Computed values

DFT (r2SCAN) predicts that orthorhombic Sr3Cu2Ga9 (Immm) has a bare plasma frequency ωpl of 3.64 eV, an rms Fermi velocity ⟨v_F²⟩^(1/2) of 6.23 ×10⁵ m/s, a ρλ of 24.7 ×10⁻¹⁶ Ω m², a ħω_p,min of 2.93 eV, an ωp,max of 4.10 eV and a best-axis ρλ of 20.1 ×10⁻¹⁶ Ω m².
DFT (r2SCAN) gives Y3Rh4B4C3 (I4/mmm) a bare plasma frequency ωpl of 4.63 eV, an rms Fermi velocity ⟨v_F²⟩^(1/2) of 5.73 ×10⁵ m/s, a ρλ of 13.8 ×10⁻¹⁶ Ω m², a ħω_p,min of 3.24 eV, an ωp,max of 5.19 eV and a best-axis ρλ of 11.1 ×10⁻¹⁶ Ω m².